Simulation summary

r²SCAN gives CuLi2PO4 (No. 31) (element: O, hole: whole) an energy separation from the first inflection point to the first maximum of 2.3 eV.
r²SCAN gives MgS2O6Cl2 (P-3) (element: S, hole: whole) an energy separation from the first inflection point to the first maximum of 0.5 eV.
r²SCAN predicts that Cu2N4H12SO4 (No. 122) has an energy separation from the first inflection point to the first maximum of 1.6 eV.
r²SCAN predicts that sinoite (disilicon dinitride oxide) (element: O, hole: whole) has an energy separation from the first inflection point to the first maximum of 0.5 eV.